triclinic Sc3CuO6 (P-1, No. 2), -1.5% biaxial strain in the (010) plane | DFT (PBEsol) | E(ε) − E(0): 5.283 meV atom⁻¹ | ⟨σ_∥⟩ (tension positive): -5.385 GPa
stishovite (silicon(IV) oxide), -2% uniaxial strain along [100] | SCAN | E(ε) − E(0): 3.623 meV atom⁻¹ | uniaxial stress (tension positive): -7.219 GPa
trigonal KSrRhF6 (P312, No. 149), +1% biaxial strain in the (11-20) plane | r2SCAN meta-GGA | E(ε) − E(0): 0.582 meV atom⁻¹ | ⟨σ_∥⟩ (tension positive): 0.560 GPa
ilmenite-type magnesium titanium trioxide, +3% biaxial strain in the (11-20) plane, other dimensions held | DFT-LDA | E(ε) − E(0): 21.47 meV atom⁻¹ | ⟨σ_∥⟩ (tension positive): 10.72 GPa
Sr4Ti3O10 (I4/mmm), +1% biaxial strain in the (001) plane, other dimensions held | r2SCAN meta-GGA | E(ε) − E(0): 3.011 meV atom⁻¹ | ⟨σ_∥⟩ (tension positive): 3.719 GPa
rhombohedral InGa4As2Sb3 (R3m, No. 160), -0.75% uniaxial strain along [0001] | HSE06 hybrid DFT | E(ε) − E(0): 0.523 meV atom⁻¹ | uniaxial stress (tension positive): -0.815 GPa
Mg2ZnO3 (Immm), +3.6% shear strain between [010] and [100] | rigid-ion Morse (force field) | E(ε) − E(0): 4.203 meV atom⁻¹ | τ: 3.995 GPa
HfSn3O8 (P-4m2), -0.5% uniaxial strain along [001] | rMS-RPBEl | E(ε) − E(0): 0.206 meV atom⁻¹ | uniaxial stress (tension positive): -0.666 GPa
cubic distrontium germanide (Sr2Ge) (Fm-3m, No. 225), -1.5% uniaxial strain along [111] | AM05 | E(ε) − E(0): 0.819 meV atom⁻¹ | uniaxial stress (tension positive): -0.464 GPa
orthorhombic magnesium orthovanadate (Mg3V2O8) (Cmce, No. 64), +1% biaxial strain in the (001) plane | GAM | E(ε) − E(0): 0.996 meV atom⁻¹ | ⟨σ_∥⟩ (tension positive): 1.759 GPa
alpha-PbO2-type GeO2 (Pbcn), +4.5% shear strain between [010] and [100] | rigid-ion Morse (force field) | E(ε) − E(0): 7.114 meV atom⁻¹ | τ: 5.356 GPa
rhombohedral Ga3AlAs2Sb2 (R3m, No. 160), +1% uniaxial strain along [1-100] | DFT-LDA | E(ε) − E(0): 0.578 meV atom⁻¹ | uniaxial stress (tension positive): 0.787 GPa
hexagonal zinc monoselenide, +2% biaxial strain in the (11-20) plane | r2SCAN meta-GGA | E(ε) − E(0): 6.642 meV atom⁻¹ | ⟨σ_∥⟩ (tension positive): 2.403 GPa
tetragonal Li2NaTaS4 (P-42m, No. 111), +4.5% biaxial strain in the (001) plane | r2SCAN meta-GGA | E(ε) − E(0): 10.93 meV atom⁻¹ | ⟨σ_∥⟩ (tension positive): 1.116 GPa
wurtzite MgSe (P63mc), -1.2% biaxial strain in the (10-10) plane | SOGGA11 | E(ε) − E(0): 1.399 meV atom⁻¹ | ⟨σ_∥⟩ (tension positive): -0.610 GPa
tetragonal SrZn2GaSi (I4mm, No. 107), +2.4% uniaxial strain along [100], other dimensions held | MACE-MPA-0 (machine-learned potential) | E(ε) − E(0): 3.501 meV atom⁻¹ | uniaxial stress (tension positive): 2.253 GPa
cubic Fr2AgGaF6 (Fm-3m, No. 225), +1.5% biaxial strain in the (111) plane, other dimensions held | r²SCAN+D3(BJ)-ATM | E(ε) − E(0): 2.714 meV atom⁻¹ | ⟨σ_∥⟩ (tension positive): 1.601 GPa
HfAg5 (P4/mmm), +2% biaxial strain in the (001) plane | MACE-MPA-0 (machine-learned potential) | E(ε) − E(0): 0.496 meV atom⁻¹ | ⟨σ_∥⟩ (tension positive): 0.143 GPa
rhombohedral Cd2Fe3Si (R-3m, No. 166), +2.4% biaxial strain in the (0001) plane, other dimensions held | r2SCAN meta-GGA (remark: doubtful) | E(ε) − E(0): 12.88 meV atom⁻¹
cubic Mg3CdTe4 (P-43m, No. 215), -1.5% uniaxial strain along [111] | PET-MAD-S 1.6 (machine-learned potential) | E(ε) − E(0): 1.043 meV atom⁻¹ | uniaxial stress (tension positive): -0.671 GPa
tetragonal Sr4SnTe5 (I4/mmm, No. 139), -0.75% uniaxial strain along [001] | r2SCAN meta-GGA | E(ε) − E(0): 0.559 meV atom⁻¹ | uniaxial stress (tension positive): -0.660 GPa
YRu2GeSi (I4mm), +2% biaxial strain in the (001) plane | optB86b-vdW | E(ε) − E(0): 10.93 meV atom⁻¹ | ⟨σ_∥⟩ (tension positive): 5.188 GPa
chalcopyrite CGSe, +1.6% uniaxial strain along [100], other dimensions held | CHGNet 0.3.0+D3(BJ) (machine-learned potential) | E(ε) − E(0): 1.157 meV atom⁻¹ | uniaxial stress (tension positive): 1.058 GPa
orthorhombic CdZnSSe (Pmm2, No. 25), -1.2% biaxial strain in the (001) plane | Stillinger-Weber (force field) | E(ε) − E(0): 2.331 meV atom⁻¹ | ⟨σ_∥⟩ (tension positive): -1.314 GPa
trigonal HfSSe (P3m1, No. 156), +2% biaxial strain in the (0001) plane, other dimensions held | r²SCAN+D3(BJ) | E(ε) − E(0): 9.432 meV atom⁻¹ | ⟨σ_∥⟩ (tension positive): 3.051 GPa
rhombohedral BaCaF2 (R-3m, No. 166), +0.8% uniaxial strain along [11-20] | DFT (PBEsol) | E(ε) − E(0): 0.228 meV atom⁻¹ | uniaxial stress (tension positive): 0.350 GPa
orthorhombic Ba6Sr2MgCa3 (Imm2, No. 44), +0.75% uniaxial strain along [100] | PET-MAD-S 1.6 (machine-learned potential) | E(ε) − E(0): 0.127 meV atom⁻¹ | uniaxial stress (tension positive): 0.107 GPa
tetragonal CsRbGeCl4 (I4mm, No. 107), +1% uniaxial strain along [110] | TPSSh | E(ε) − E(0): -0.061 meV atom⁻¹ | uniaxial stress (tension positive): 0.205 GPa
CsCl-type MnPd, -2% biaxial strain in the (110) plane | PET-OMat-S (machine-learned potential) (remark: not the ground state) | E(ε) − E(0): 8.597 meV atom⁻¹ | ⟨σ_∥⟩ (tension positive): -4.722 GPa
Al7P2As3Sb2 (R3m), +3% biaxial strain in the (10-10) plane, other dimensions held | r2SCAN meta-GGA | E(ε) − E(0): 22.21 meV atom⁻¹ | ⟨σ_∥⟩ (tension positive): 4.644 GPa
rhombohedral strontium zincate (SrZnO2) (R-3m, No. 166), -1% biaxial strain in the (10-10) plane | DFT (PBEsol) | E(ε) − E(0): 1.630 meV atom⁻¹ | ⟨σ_∥⟩ (tension positive): -1.420 GPa
orthorhombic SnGe3Si6 (Imm2, No. 44), +3% biaxial strain in the (100) plane | DFT (PBEsol) | E(ε) − E(0): 20.04 meV atom⁻¹ | ⟨σ_∥⟩ (tension positive): 4.748 GPa